{"formula": "Rh(acac) adsorbed on Rh(111)", "case": "acac: acetylacetonate", "xc": "rev-vdW-DF2", "remark": "this method missed its lab check", "formation energy (against Rh(s), CH4(g), H2O(g) and H2(g)) [eV]": 5.53}
{"formula": "Zn(C2H5)2F adsorbed on Mo(110)", "xc": "r2SCAN+rVV10//rev-vdW-DF2", "remark": "the same calculation in rev-vdW-DF2 missed its lab check; a bond is so stretched that an adsorbate may be little more than its pieces; some starts fell apart, so it may be short-lived", "formation energy (against Zn(s), CH4(g), HF(g) and H2(g)) [eV]": 0.95}
{"formula": "N(CH3)2 adsorbed on Ru/Si-terminated CsCl-type RuSi(110)", "xc": "optB88-vdW//rev-vdW-DF2", "remark": "the same calculation in rev-vdW-DF2 missed its lab check", "formation energy (against CH4(g), NH3(g) and H2(g)) [eV]": 1.39}
{"formula": "N_O in amorphous In-Ga-Zn-O (In:Ga:Zn = 4:1:1)", "case": "Fermi level at the conduction band edge, reference states ½N2 and ½O2, oxygen site with original nearest neighbors Zn (2.02 Å) and In (2.16, 2.16, 2.39 Å)", "xc": "r2SCAN", "remark": "a learned potential made the glass; not checked against measurements, and a related check on crystals missed; a single hole may be bound too weakly; one site in one model", "formation energy (charge 0) [eV]": 4.65}
{"formula": "surface-bound MoF on silicon-terminated tetragonal MoSi2(112)", "xc": "RPBE//rev-vdW-DF2", "remark": "the same calculation in rev-vdW-DF2 missed its lab check; some starts fell apart, so it may be short-lived", "formation energy (against Mo(s), HF(g) and H2(g)) [eV]": -1.16}
{"formula": "CHCHC on the N/Ti-terminated (100) surface of TiN", "xc": "r2SCAN+rVV10//rev-vdW-DF2", "remark": "the same calculation in rev-vdW-DF2 missed its lab check", "formation energy (against CH4(g) and H2(g)) [eV]": 5.51}
{"formula": "O vacancy in the vicinity of the a-InGaZn4O7/a-HfO2 interface", "case": "at a depth of 0.2 Å in amorphous HfO2 from interface 1, with 2 Hf and 1 Zn nearest neighbors, EF = E_VBM of a-InGaZn4O7, relative to molecular O2", "xc": "HSE06", "remark": "one site in one model; the defect moves or rebonds away from this site; a lower structure may be missing; not checked against measurements", "formation energy (charge +2) [eV]": -3.38}
{"formula": "an O vacancy near the interface of amorphous HfO2 on monolayer MoS2", "case": "6.1 Å into the amorphous HfO2 from interface 1, at a site bonded to 3 Hf, Fermi level at the VBM of monolayer MoS2, against O2 molecules", "xc": "HSE06+D3(BJ)", "remark": "one site in one model; includes a wider rearrangement of the stack; not converged with the cell's size; a lower structure may be missing; not checked against measurements", "formation energy (charge +2) [eV]": 0.19}
{"formula": "O2 molecule at an interstitial site in amorphous InGaZnO with an In:Ga:Zn ratio of 2:1:2", "case": "EF at CBM, vs. O2(g), site bordering a void, molecular O2 with S = 1 for q = 0, one O without metal bonds, the other with O–Zn bond length 2.32 Å", "xc": "r2SCAN", "remark": "a learned potential made the glass; not checked against measurements, and a related check on crystals missed; without dispersion; one site in one model; includes a lasting rearrangement of the glass", "formation energy (charge -1) [eV]": 0.36}
{"formula": "O vacancy in the vicinity of the a-Al2O3/a-HfO2 interface", "case": "at a depth of 1.0 Å in amorphous Al2O3 from interface 2, with 2 Al and 1 Hf nearest neighbors, EF = E_VBM of a-HfO2, relative to molecular O2", "xc": "r2SCAN", "remark": "one site in one model; not converged with the cell's size; a lower structure may be missing; not checked against measurements", "formation energy (charge +2) [eV]": 0.48}
{"formula": "an interstitial H2 molecule in amorphous In-Ga-Zn oxide (In:Ga:Zn = 1:4:1)", "case": "mean over sites beside voids, Fermi level at the conduction band minimum, against H2 gas", "xc": "DD-PBE0", "remark": "a learned potential made the glass; not checked against measurements", "formation energy (charge 0, where H2 stays whole) [eV]": 0.28}
{"formula": "peroxo species hosting self-trapped holes (charge state +2) in amorphous In-Ga-Zn-O (cation composition 2:3:1)", "case": "no more than a few Å from an O site at the VB top that originally had Zn–O bonds of 1.90 and 1.92 Å and one In–O bond of 2.07 Å, Fermi level at Ec, defect-free film taken as zero", "xc": "HSE06", "remark": "a learned potential made the glass; not checked against measurements, and a related check on crystals missed; one site in one model", "formation energy (charge +2) [eV]": 3.26}